DFT results

Calculations on monoclinic YMg$_3$Ag (space group P2$_1$/m, #11) with r2SCAN yield an electronic DOS at the Fermi energy of 0.51 per eV per atom.

With r2SCAN, we obtain for tetragonal Hf$_2$TaAg (space group P4/mmm, #123) an electronic DOS at the Fermi energy of 0.64 per eV per atom.

With r2SCAN, we obtain for tetragonal CaRu$_2$GeP (space group I4mm, #107) an electronic DOS at the Fermi energy of 0.51 per eV per atom.

With r²SCAN+rVV10, we obtain for monoclinic Ag$_2$ZnSnTe$_3$S (space group Cm, #8) an electronic DOS at the Fermi energy of 0.006 per eV per atom.